DFT results

According to one-shot HSE06 on r2SCAN+rVV10 orbitals and geometries, an isolated slab with 6 metal-atom layers built from bulk ferroelectric Pca21 HfO2 in the (100) orientation (polar axis c, 1×2 cell, bare, doped with 2 Gd for Hf and 1 O vacancy per 51 Å² cell, dopants in the outermost cation layer) (remark: the same calculation in r2SCAN+rVV10 missed its lab check; the doped film is only metastable; the doped film is only metastable with the dopants in the middle) has a segregation energy from the film's middle (negative if favorable) of -0.622 eV per Gd.
At the r2SCAN on r2SCAN+rVV10 geometries level, an isolated slab with 6 metal-atom layers built from bulk ferroelectric Pca21 ZrO2 in the (100) orientation (polar axis c, 1×2 cell, bare, doped with 2 Gd for Zr and 1 O vacancy per 51 Å² cell, dopants in the second cation layer) (remark: the same calculation in r2SCAN+rVV10 missed its lab check; the doped film is only metastable; the doped film is only metastable with the dopants in the middle) shows a segregation energy from the film's middle (negative if favorable) of -0.123 eV per Gd.
According to one-shot HSE06 on r2SCAN+rVV10 orbitals and geometries, a free-standing (-111) slab of monoclinic (P21/c) Hf0.5Zr0.5O2 with 6 cation layers (Hf and Zr in alternate planes, bare, doped with 2 Gd for Hf and 1 O vacancy per 44 Å² cell, dopants in the outermost cation layer) (remark: the same calculation in r2SCAN+rVV10 missed its lab check) has a segregation energy from the film's middle (negative if favorable) of -1.122 eV per Gd.